Computed values

orthorhombic Zr3CAs (Cmcm)
functional: DFT-PBEsol
incompressibility: 162 GPa

hexagonal Sn2CuCo (P-6m2)
functional: DFT-PBEsol
incompressibility: 115 GPa

SrCaPd2O6 (Amm2)
functional: SG4
incompressibility: 150 GPa

trigonal Co6USc3Ge2 (P3m1)
functional: SevenNet-0 (machine-learned potential)
incompressibility: 131 GPa

cubic AlNiPdRh (F-43m)
functional: DFT-PBEsol
incompressibility: 207 GPa

PtAuAg2 (R-3m)
functional: EAM (force field)
incompressibility: 156 GPa

Sc4AgCu2Ga (R-3m)
functional: PET-MAD-S 1.6 (machine-learned potential)
incompressibility: 83 GPa

orthorhombic B7N4P3 (Imm2)
functional: SevenNet-l3i5+D3(BJ) (machine-learned potential)
remark: doubtful: it relaxed to a cell whose proportions differ from the given one's by over 8%
incompressibility: 255 GPa

orthorhombic Mo6Ti (Fmmm)
functional: DFT-PBEsol
incompressibility: 250 GPa

MgCd3HgSeTe4 (P1)
functional: DFT-PBEsol
incompressibility: 42 GPa

orthorhombic HgS (Cmc2_1)
functional: DFT-PBEsol
incompressibility: 60 GPa
experiment: HgS (phase not stated): bulk modulus 68.6 GPa

MoMnFeAl (F-43m)
functional: MACE-MPA-0 (machine-learned potential)
incompressibility: 194 GPa

orthorhombic Cu2Ba2S3O (Fmmm)
functional: DFT-r2SCAN
incompressibility: 62 GPa

orthorhombic Ge7C (Pmm2)
functional: PET-OMat-S (machine-learned potential)
incompressibility: 69 GPa

tetragonal Zn3Pd2Ti (P4mm)
functional: DFT-PBEsol
incompressibility: 142 GPa

H3SBr (R3m)
functional: DFT (LDA)
remark: doubtful: it relaxed to a cell whose proportions differ from the given one's by over 8%
incompressibility: 22 GPa

trigonal Au6GeBi2 (P-3m1)
functional: DFT-PBEsol
incompressibility: 119 GPa

rhombohedral Li2HCl (R-3m)
functional: PET-OMat-S+D3(BJ) (machine-learned potential)
incompressibility: 36 GPa

monoclinic Au4Pt4Ti (Cm)
functional: SevenNet-0 (machine-learned potential)
incompressibility: 184 GPa

Mg3Y3RhPd2 (P-62m)
functional: SevenNet-l3i5 (machine-learned potential)
incompressibility: 73 GPa

orthorhombic In3Rh3Nb3LiNa2 (Imm2)
functional: DFT-r2SCAN
incompressibility: 136 GPa

triclinic ordered KInI0.5Br2.5 (P1)
functional: PET-OMAD-S+D3(BJ) (machine-learned potential)
remark: doubtful: it relaxed to a cell whose proportions differ from the given one's by over 8%
incompressibility: 19 GPa

Ba2Bi2O2Te3 (C2/m)
functional: DFT-PBEsol
incompressibility: 35 GPa

hexagonal Zr12C6AsP2Se3 (P-62m)
functional: SevenNet-0 (machine-learned potential)
incompressibility: 154 GPa